Formula  Symmetry  Case  Method  Remark  Result  experiment
antifluorite K2PtCl6  -  -  BLYP  doubtful: it includes the strain energy of another functional's geometry  heat of formation -1.34 eV per atom  formation enthalpy = -1259 kJ/mol, or -1.45 eV/atom (298.15 K)
Sb4 Si2 Sr3  C2/c, monoclinic  S at the Sb position (S_Sb) (next to 1 Si), 1 in every 16 substituted  PBEsol  -  substitution energy -1.34 eV  -